Calculations on titanium diphosphide (P4/nmm, tetragonal) with r²SCAN yield a real part ε$_1$ of the complex permittivity for 633 nm light of 15 and an imaginary permittivity ε″ at 633 nm of 27.

Calculations on Mg$_2$Pd$_8$Zn (P4/mmm, tetragonal) with r²SCAN yield a real part ε$_1$ of the complex permittivity for 633 nm light of -5.0 and an imaginary permittivity ε″ at 633 nm of 18.

Calculations on NbIr$_2$Zn (I4/mmm, tetragonal) with r²SCAN yield a real part ε$_1$ of the complex permittivity for 633 nm light of 15 and an imaginary permittivity ε″ at 633 nm of 27.

Calculations on HoRh3C (Pm-3m) with r²SCAN yield a real part ε$_1$ of the complex permittivity for 633 nm light of 16 and an imaginary permittivity ε″ at 633 nm of 21.

With r²SCAN, we obtain for La2Mg4PdCu (Amm2) a real part ε$_1$ of the complex permittivity for 633 nm light of -10 and an imaginary permittivity ε″ at 633 nm of 22.

Calculations on Hf$_2$NiZn$_3$ (Pmm2, orthorhombic) with r²SCAN yield a real part ε$_1$ of the complex permittivity for 633 nm light of -1.2 and an imaginary permittivity ε″ at 633 nm of 16.

Calculations on LaRuBN (P4/nmm) with r²SCAN yield a real part ε$_1$ of the complex permittivity for 633 nm light of 0.81 and an imaginary permittivity ε″ at 633 nm of 12.

Calculations on Sc$_5$NiCu$_4$ (P4/mmm, tetragonal) with r²SCAN yield a real part ε$_1$ of the complex permittivity for 633 nm light of -2.3 and an imaginary permittivity ε″ at 633 nm of 6.4.

With r2SCAN+rVV10, we obtain for Cs2RbSnSb2 (Ibam) a real part ε$_1$ of the complex permittivity for 633 nm light of 6.6 and an imaginary permittivity ε″ at 633 nm of 5.5.

With r²SCAN, we obtain for Ru$_2$Rh$_9$Pt (P4/mmm, tetragonal) a real part ε$_1$ of the complex permittivity for 633 nm light of -38 and an imaginary permittivity ε″ at 633 nm of 36.

With r2SCAN+rVV10, we obtain for La$_6$AuS$_5$ (C2/m, monoclinic) a real part ε$_1$ of the complex permittivity for 633 nm light of -4.2 and an imaginary permittivity ε″ at 633 nm of 4.2.

Calculations on YNi$_4$As$_2$ (P4$_2$/mnm, tetragonal) with r²SCAN yield a real part ε$_1$ of the complex permittivity for 633 nm light of -2.3 and an imaginary permittivity ε″ at 633 nm of 15.